## Cd3 Hg3 Se5 Te1 (P3m1), under biaxial strain of -1.5% in the (10-10) plane, other dimensions fixed
LDA results
energy relative to the unstrained cell: 4.985 meV/atom
mean in-plane stress, positive in tension: -1.916 GPa

## Pb1 Se1 Sn1 Te1 (P21/m), [100], [010] shear strain component = +3.6%
PET-OMat-S (machine-learned potential) results
energy relative to the unstrained cell: 2.972 meV/atom
shear stress: 0.835 GPa

## C1 Ga4 O4 (I-4), +1.5% strain along [110], no Poisson relaxation
r²SCAN results
energy relative to the unstrained cell: 1.785 meV/atom
uniaxial stress, positive in tension: 2.951 GPa

## As2 Co1 La1 Ni1 (I-4m2), under uniaxial strain of -3% in the [001] direction
MACE-MPA-0 (machine-learned potential) results
energy relative to the unstrained cell: 3.599 meV/atom
uniaxial stress, positive in tension: -2.478 GPa

## Si7 Sn1 (P-4m2), under biaxial strain of +1% in the (001) plane, other dimensions fixed
GFN1-xTB (tight binding) results
energy relative to the unstrained cell: 2.459 meV/atom
mean in-plane stress, positive in tension: 1.671 GPa

## Ge3 Mo1 Si1 W1 (Cm), under uniaxial strain of +1% in the [100] direction
MACE-MPA-0 (machine-learned potential) results
energy relative to the unstrained cell: 1.491 meV/atom
uniaxial stress, positive in tension: 3.152 GPa

## rock-salt CaO (Fm-3m), -3% uniaxial strain along [110]
rigid-ion Morse (force field) results
energy relative to the unstrained cell: 5.512 meV/atom
uniaxial stress, positive in tension: -4.326 GPa

## Li6 S2 Se1 (I4/mmm), ε_biax = +1.5% in the (001) plane
optB88-vdW results
energy relative to the unstrained cell: 1.777 meV/atom
mean in-plane stress, positive in tension: 1.282 GPa

## B1 Ga1 P2 (P-4m2), +1% strain along [001], no Poisson relaxation
optPBE-vdW results
energy relative to the unstrained cell: 1.029 meV/atom
uniaxial stress, positive in tension: 2.093 GPa

## As2 K3 Na2 Rb1 (P3m1), under uniaxial strain of -3% in the [11-20] direction
PET-OMat-S (machine-learned potential) results
energy relative to the unstrained cell: 2.515 meV/atom
uniaxial stress, positive in tension: -0.788 GPa

## Ag1 Al1 Mg2 Se4 (I-42m), under biaxial strain of +2.4% in the (001) plane, other dimensions fixed
GGA-PBEsol results
energy relative to the unstrained cell: 9.883 meV/atom
mean in-plane stress, positive in tension: 2.498 GPa

## wurtzite BP, +1.6% strain along [11-20], no Poisson relaxation
GFN1-xTB (tight binding) results
energy relative to the unstrained cell: 3.339 meV/atom
uniaxial stress, positive in tension: 5.497 GPa

## Ge1 Si7 (P3m1), under biaxial strain of -1.5% in the (10-10) plane, other dimensions fixed
PET-OMAD-S (machine-learned potential) results
energy relative to the unstrained cell: 6.018 meV/atom
mean in-plane stress, positive in tension: -3.287 GPa

## MnP-type PdSi, under uniaxial strain of -2.4% in the [001] direction
PET-OMat-S (machine-learned potential) results
energy relative to the unstrained cell: 2.665 meV/atom
uniaxial stress, positive in tension: -2.349 GPa

## Cs1 P3 Zn4 (P4/mmm), under uniaxial strain of -1.2% in the [001] direction
GGA-PBEsol results
energy relative to the unstrained cell: 0.415 meV/atom
uniaxial stress, positive in tension: -0.420 GPa

## tetragonal SrHfO3 (I4/mcm), -0.75% biaxial strain in the (110) plane
GGA-PBEsol results
energy relative to the unstrained cell: 1.908 meV/atom
mean in-plane stress, positive in tension: -3.058 GPa